Compound & Space group & System & Functional & Remark & Result \\
\hline
a-InGaZnO$_4$ at a low density of 5.24 g/cm³ & - & Zn atom (bonded to 3 O; 3.87 Å from the defect) at interstitial H (charge -1; as H on metal; nearest metals Zn at 1.6 Å, Zn at 1.8 Å, Zn at 3.3 Å, Ga at 3.4 Å and Ga at 3.7 Å) & HSE06 on r2SCAN geometries & such values missed their lab check; a learned potential made the glass; usually not the lowest form at this charge & quadrupole coupling C_Q of ⁶⁷Zn 47.9 MHz \\
gas-phase ion-pair formation e⁻ + ScH(vinyl)2 → ScH(vinyl)⁺ + C2H3⁻ + e⁻ & - & - & CCSD(T)//ωB97X-D3(BJ) & not checked against measurements & thermochemical threshold energy at 0 K 9.15 eV \\
tantalum disilicide & P6$_2$22 & solute Pt atoms, Δμ$_i$ ≤ 0 and vacancy E$_f$ ≥ 0 as the only bounds on the rich limits, no limits from other compounds & PBEsol on r2SCAN geometries & the same calculation in r2SCAN missed its lab check; this route is in doubt & equilibrium activation energy of diffusion by Ta vacancies, from its most stable site (Ta-rich) 10.74 eV; equilibrium activation energy of diffusion by Ta vacancies, from its most stable site (Si-rich) 6.90 eV \\
gaseous GaCl2(OiPr)⁻ & - & doublet, anion of: dichloro(isopropoxo)gallium & ωB97X-D3(BJ) & - & zero-point energy 2.724 eV \\
H-covered Ru(0001) (θ = 1 ML, fcc sites) & - & F atom (in CHF2; bonded to C; one of 2 alike) of reacted CF2 (turned into CHF2 (with H from the slab, on Ru)), adsorption density 0.99 nm⁻² & PBEsol ΔSCF on r2SCAN+rVV10 geometries & not checked against measurements; other products may be lower & core-level F 1s binding-energy shift (relative to F bonded to C in gaseous CF2, after adding the adsorbate-free surface's work function) -4.81 eV \\
wurtzite GaN & P63mc & Mn on Ga's site, in its lowest form at each charge & r²SCAN & not checked against measurements & transition level above valence band (+1/0) 0.82 eV; pressure coefficient of the transition level's height above the valence band (+1/0) 8 meV/GPa; pressure coefficient of the transition level's depth below the conduction band (+1/0) 27 meV/GPa \\
interstitial S inside the layer in free-standing monolayer MoS2 (2H) under 2% biaxial tension & - & - & HSE06 & the same atoms are lower as another defect; not checked against measurements & binding energy of the free neutral atom to the sheet (positive if bound) -2.71 eV \\
aluminum & Fm-3m & under (111)[1-10] shear, all other stress components relaxed & r²SCAN & past the first instability in r2SCAN & shortest Al-Al distance (among the unstrained crystal's neighbours, at the highest stress) 2.73 Å; longest Al-Al distance (among the unstrained crystal's neighbours, at the highest stress) 3.13 Å \\
hydroxyl-covered monoclinic ZrO$_2$(-111) with a bridging OH density of 4.5 × 10¹⁴ cm⁻² & - & C atom (in C5H9O2; bonded to 2 O and C) of reacted tBuCOOH (split into C5H9O2 (on Zr) and H (on O)), adsorption density 0.75 nm⁻² & HSE06 ΔSCF on r2SCAN+rVV10 geometries & its lab check passed, but had no case like this; other products may be lower; less sure, as electrons probably drifted into a level that the hole pulls down & core-level C 1s binding energy (from the vacuum level of the adsorbate-free surface, calibrated to one measured line) 293.38 eV \\
unsupported 4-cation-layer (111) slab cleaved from ferroelectric o-Hf$_{0.5}$Zr$_{0.5}$O$_2$ (Pca21) & - & P ∥ c, alt. Hf/Zr planes, F⁻ ads. on (+) face, O swapped for F on (−) face, 1 each per 45 Å² & r2SCAN+rVV10 & not checked against measurements & polar displacement in the film's middle as a share of the bulk's (along the bulk's direction) 104 %; polar displacement of the cations relative to the anions in the film's middle (in-plane magnitude) 0.240 Å; polar displacement of the cations relative to the anions in the film's middle (toward the positive face) 0.183 Å \\
the (301) twin boundary in MnP-type NiSi & - & - & PBEsol + Landauer transport & the same calculation in r2SCAN missed its lab check on pure metals' clean boundaries & specific resistance 1.19 fΩ m²; mean electron reflection probability 44.0 %; Landauer conductance per area 0.3691 ×10¹⁵ S/m² \\
AlPt & P2$_1$3 & unsupported nanowire of diameter 0.75 nm with its axis along [111], made, 26 atoms per unit cell, composition Al$_{13}$Pt$_{13}$ & PBEsol on rescaled r2SCAN geometries & this method missed its lab check on elements' work functions; partly reconstructed from the ideal cut & work function 4.51 eV \\